Calculated properties

DFT (PBEsol) predicts that FrAgCu$_2$S$_2$ (space group #12) (C2/m ordering, 33% unlike pairs) has an E − E(C2/m order, 67% unlike pairs) of 8.562 meV atom⁻¹. PET-MAD-S 1.6 (machine-learned potential) predicts that Sr$_6$AsP$_2$At$_3$ (space group #12) (C2/m ordering, 33% unlike pairs) has an E − E(C2/m order, 67% unlike pairs) of 0.250 meV atom⁻¹. HSE06 hybrid DFT gives HfSiGe$_2$O$_8$ (space group #2) (P$\bar{1}$ ordering, 67% unlike pairs) an E − E(C2/m order, 67% unlike pairs) of 19.09 meV atom⁻¹. HSE06 hybrid DFT gives Mn$_2$Ag$_2$AsS$_6$ (space group #12) (C2/m ordering, 56% unlike pairs) (remark: doubtful: it includes the strain energy of another functional's geometry) an E − E(C2/m order, 67% unlike pairs) of -29.43 meV atom⁻¹. HSE12s gives Ti$_6$AlGa$_2$N$_3$ (space group #12) (C2/m ordering, 33% unlike pairs) (remark: doubtful: it includes the strain energy of another functional's geometry) an E − E(C2/m order, 67% unlike pairs) of -0.707 meV atom⁻¹.